BaLaCu2As2 [P-3m1, No. 164]
functional: DFT (r2SCAN)
reflectance (450 nm): 38 %
reflectance (550 nm): 43 %
reflectance (633 nm): 48 %
reflectance (650 nm): 47 %